Calculated properties

compound	space group	case	functional	remark	result	experiment
TiCrO4(0 1 0) slab	Cmmm	6.5 Å film	GGA-PBE	-	surface energy per unit area 0.36 J/m^2	-
WMoSeTe3	P2_1/m	ultrathin sheet, 1 layer	r²SCAN+rVV10	-	cleaving energy 0.35 J/m^2	-
wurtzite silicon carbide(10-10) slab	-	16.1 Å film, hydrogen-capped	GGA-PBE	-	film thickness t between the outermost non-hydrogen atom centers 14.23 Å; shortest distance between non-H atoms 1.881 Å	-
ZrO2	P42/nmc	(100) surface, 10.8 Å film	HSE06@PBE	-	electron affinity (EA) 1.61 eV	ZrO2 (phase not stated): electron affinity = 2.4 eV
W4Te3S5	-	sheet	RPBE	doubtful	E_vac − E_F 4.99 eV	-
quartz (silica)	P3_221	(0001) surface, 9.1 Å film	GGA-PBE	-	electron affinity (EA) 4.20 eV	SiO2 (amorphous): electron affinity = 0.9 eV (300 K, approximate)
Ga3AsPN	P21	-	PET-OMat-S (machine-learned potential)	-	bulk modulus B 88 GPa	-
Mg2CdHg2S2Te3(0 1 0) slab	Cm	4.4 Å film	GGA-PBE	-	ionisation energy 5.63 eV	-
WMoSe2S2	P3m1	Bi substituting for Se (next to 3 W), 1 in 8	GGA-PBEsol	doubtful: the moment doesn't fit the electron count, so bands are partly filled on this k-mesh	net μ_spin per cell 0.588 Bohr magnetons; largest local spin magnetic moment μ_spin 0.059 Bohr magnetons	-
Ge4NF4Cl	Cm	ultrathin sheet, 1 layer	HSE06@PBE	-	calculated bandgap 4.11 eV	-
TiGeSb(1 0 0) slab	P4/nmm	7.4 Å film	GGA-PBE	doubtful: it includes the strain energy of another functional's geometry	surface energy per unit area 1.18 J/m^2	-
TiO2(B)	C2/m	-	vdW-DF-cx	doubtful: it includes the strain energy of another functional's geometry	formation energy per atom -3.28 eV/atom	TiO2 (phase not stated): formation enthalpy = -939.7 kJ/mol, or -3.246 eV/atom (298.15 K)
TiTaSi4(1 1 0) slab	F222	8.3 Å film	GGA-PBEsol	-	density of states within about 0.2 eV of the Fermi energy 0.544 states/eV per atom	-
Ga6P2As3Sb	Cm	-	HSE06@PBE	-	calculated bandgap 0.86 eV	-
MnVO4	P21/c	-	GGA-PBE	-	mean atomic volume 9.9 Å³/atom	-
zinc-blende Si0.5Ge0.5	F-43m	-	PET-OMat-S (machine-learned potential)	-	highest Γ-point phonon frequency of the simulation cell 398.8 cm^-1; enthalpy of mixing ΔH_mix with respect to pure Fd-3m silicon and Fd-3m germanium 25.55 meV atom⁻¹	-